At the rVV10 level, CdPb$_{3}$SSe$_{3}$ (Imm2) shows a formation energy of -0.5 eV per atom.
At the mBJ level, NaS (sodium disulfide) (P$\bar{1}$) shows a calculated band gap of 3.1 eV.
According to DFT-r2SCAN, ordered NaVBr$_{2.5}$Cl$_{0.5}$ (Amm2) (remark: not the ground state; doubtful: two programs disagree under PBEsol) has a largest on-site spin moment of 2.616 Bohr magnetons.
At the r2SCAN-L level, RaN$_{2}$ (radium nitride) (C2/c) shows a near-Fermi-level density of states (DOS, window half-width ≈ 0.2 eV) of 0.582 states/eV per atom.
According to PET-OMAD-S (machine-learned potential), intermetallic Au$_{3}$InSnBi (R3) (sheared by +1.8% between the [11$\bar{2}$0] and [1$\bar{1}$00] axes) (remark: without LO-TO splitting) has a maximum zone-center phonon frequency (no LO-TO splitting) of 154 cm-1.
According to DFT-PBEsol, FeB (iron monoboride) (P$\bar{6}$m2) (remark: without LO-TO splitting) has a maximum zone-center phonon frequency (no LO-TO splitting) of 656 cm-1.
According to r2SCAN+SOC, LaSc$_{2}$Si$_{3}$ (lanthanum scandium silicide) (P4/mmm) has a near-Fermi-level density of states (DOS, window half-width ≈ 0.2 eV) of 0.718 states/eV per atom.
At the DFT-PBEsol level, intermetallic Fe$_{2}$RuCd$_{3}$ (P4/mmm) shows a near-Fermi-level density of states (DOS, window half-width ≈ 0.2 eV) of 0.839 states/eV per atom, a spin polarization near E$_{F}$ of -61.44 % and a largest on-site spin moment of 2.647 Bohr magnetons.